Formula & System & Method & Remark & Core-level Ga 2p binding-energy shift (relative to its element's mean in the defect-free film) [eV] \\
\hline
amorphous InGaZnO4 of low density (4.75 g/cm³) & Ga atom (neighbours O at 1.81, 1.81, 1.89 and 1.89 Å; nearest metal Ga at 3.05 Å), defect-free, quenched sample 8 & LAK ΔSCF on r²SCAN geometries & not checked against measurements; a learned potential made the glass & -0.06 \\